crystal, space group, system, method, remark, theoretical E_g [eV], expt.
GaInB2As4, P1, "+1.5% biaxial strain in the (001) plane, other dimensions held", PBEsol, doubtful: the gap is so narrow that the bands may be crossed or inverted, 0.07, -
Cu5O8, F-43m, -, r2SCAN+rVV10, doubtful, 0.00, -
gamma-molybdenum monocarbide, P-6m2, +1.5% biaxial strain in the (0001) plane, mBEEF, -, 0.00, "unstrained MoC (phase not stated): band gap = 0 eV (a metal, no gap)"
NiPd5, P-62m, -, PBEsol, -, 0.00, -
C4N5S3, P-1, at 1.5 GPa, HSE12s, -, 0.00, -
Fe2NbBa3S9, P-3m1, at 0.5 GPa, HSE06, -, 0.00, -
CrCo2Ge, Fm-3m, -, PBEsol+DMFT, -, 0.00, -
C26H18Se2, P-1, -, LDA, -, 1.88, -